Calculated properties

amorphous SiO2 with 4.1 OH per nm², tricarbonyl(trimethylenemethane)ruthenium adsorbed on a full inhibitor layer of CF3COOH (bound by CF3COOH + OH* → C2O2F3* + H2O; 3.4 per nm²), less one molecule per cell,, 1.45 nm² cell by transition-state theory on optB88-vdW//r2SCAN+rVV10 (remark: not checked against measurements; one patch of a glass that a learned potential made; the slab has a lower form; with estimated vibrations) -> Arrhenius activation energy of molecular desorption (250 °C) 0.69 eV, log10 of the rate constant of molecular desorption in s⁻¹ (150 °C) 9.3, log10 of the rate constant of molecular desorption in s⁻¹ (250 °C) 10.9, log10 of the rate constant of molecular desorption in s⁻¹ (350 °C) 12.0